We ran r²SCAN+D3(BJ) on Bi4Zr3O12 [I4/mmm] and found that its hole eff. mass (directional harmonic avg.) is 1.614 m₀.
We ran HSE on a free-standing 2D crystal of AsTeCl and found that its calculated VBM–CBM gap is 2.28 eV.